compound; case; theory; remark; log10(reaction probability per collision from the gas) at 300 °C, site blocking by the layer ignored
reaction Ni(EtCp)2* → Ni(cyclo[C(CHCH3)CHCHCHCH])(EtCp)* + H* on Ni/Si-terminated NiSi(111) precovered with 1.3 (EtCp) per nm²; supercell area of 1.54 nm²; harmonic transition-state theory on RPBE//rev-vdW-DF2; any barrier to entering the layer is left out; -10.9
RuOF4* → RuF4* + O* on Ru(0001) precovered with 5.9 CH3/nm²; supercell area of 1.02 nm²; harmonic transition-state theory on RPBE//rev-vdW-DF2; "any barrier to entering the layer is left out; may be too fast, as any rise to the separated fragments isn't counted"; 0.0